compound & case & functional & remark & result \\
\hline
H/Si(110) (H-capped everywhere but the reacting site) & band of the bend of SiH bonded to three Si (the lower in wavenumber of 2 such; one mode per cell) at the reacting site after the step Si2H5* → SiH* + SiH4(g) (at two bonded surface atoms (Si-Si2H5 and Si-H)), in-plane cell area of 1.3 nm² & r2SCAN+rVV10 & not checked against measurements; this method's intensities are noisy on Si and Ge, and weak ones by twofold or more; the product may have lower forms & I$_{IR}$ per cell (E ⊥ surface) 0.7 km/mol \\
alpha-cristobalite SiO$_{2}$ (101) surface carrying 4.9 × 10¹⁴ single silanols/cm² & band of the O-H stretch of OH bonded to Hf (the 3rd highest in wavenumber of 3 such; one mode per cell) at the reacting site before the step Hf-O-H* + SiH3(NiPr2) → Hf-O-SiH3* + HNiPr2 (earlier: HfCl4 binds at O-H and loses Cl as HCl, then H2O replaces the grafted group's Cl with OH, releasing HCl (three times)), in-plane cell area of 1.6 nm² & PBEsol & not checked against measurements; rough, from few k-points & infrared intensity per cell, sum of the two in-plane polarizations 53 km/mol \\